{"formula": "potassium barium phosphide KBaP", "sg": "No. 216", "xc": "DFT-PBEsol", "atomic volume [Å³ per atom]": 35.8}
{"formula": "Pd2AgZn intermetallic", "sg": "No. 123", "xc": "SCAN", "atomic volume [Å³ per atom]": 14.8}